First-principles data

hexagonal CuNiSrSi (space group P-6m2) by GGA-PBEsol => D(E) averaged from about 0.4 eV below to about 0.4 eV above E_F 0.493 states/eV per atom
monoclinic AuPd (space group C2/m) by HSE (remark: doubtful: the average over energy may be far from the value at the Fermi level itself, and can even change the other way) => D(E) averaged from about 0.4 eV below to about 0.4 eV above E_F 0.465 states/eV per atom